DFT results

Calculations on Mn substituting for Al at the Σ3 (112)[1-10] symmetric tilt grain boundary in CsCl-type RuAl (1.15 solute atoms per nm²) with r²SCAN + Landauer transport (remark: this method missed its lab check on pure metals' clean boundaries; what a magnetic solute adds depends strongly on the functional; the functionals differ on the solute's moment; may not be converged) yield an additional specific resistance due to the solute of 0.11 fΩ m², a specific resistance (resistance × area) of 0.765 fΩ m², a R̄ of 51.0 % and a conductance per area from the Landauer formula of 0.6671 ×10¹⁵ S/m². Calculations on the C-doped Σ17(530)[001] symmetric tilt grain boundary in bcc Mo (interstitial solute, areal density 1.15 nm⁻²) with PBEsol + Landauer transport (remark: the same calculation in r2SCAN missed its lab check on pure metals' clean boundaries; may not be converged) yield an additional specific resistance due to the solute of -0.055 fΩ m², a specific resistance (resistance × area) of 0.756 fΩ m², a R̄ of 48.3 % and a conductance per area from the Landauer formula of 0.6389 ×10¹⁵ S/m². Calculations on Cl at the (10-12)[1-210] symmetric tilt grain boundary in hcp Ru (taking the place of ruthenium atoms, 5.84 solute atoms per square nanometre) with LAK + Landauer transport (remark: the same calculation in r2SCAN missed its lab check on pure metals' clean boundaries; may not be converged) yield an additional specific resistance due to the solute of 0.35 fΩ m², a specific resistance (resistance × area) of 0.900 fΩ m², a R̄ of 61.1 % and a conductance per area from the Landauer formula of 0.6790 ×10¹⁵ S/m². With PBEsol + Landauer transport, we obtain for N at the Σ11 (113) symmetric tilt boundary about [1-10] in fcc Cu (interstitial solute, areal density 4.72 nm⁻²) (remark: the same calculation in r2SCAN missed its lab check on pure metals' clean boundaries; may not be converged) an additional specific resistance due to the solute of 0.694 fΩ m², a specific resistance (resistance × area) of 0.759 fΩ m², a R̄ of 46.3 % and a conductance per area from the Landauer formula of 0.6100 ×10¹⁵ S/m².